Calculated properties

With B2GP-PLYP-D3(BJ)//ωB97X-D3(BJ), we obtain for the gas-phase DEA reaction NiOI + e⁻ → NiI⁻ + O (remark: not checked against measurements; a ground state's spin is unsure; an electronic state is unsure) a thermochemical onset at 0 K of 1.84 eV.